At the r²SCAN level, monoclinic Yb7Al5Ge8 [C2/m] shows a Fermi-level density of states of 0.54 per eV per atom.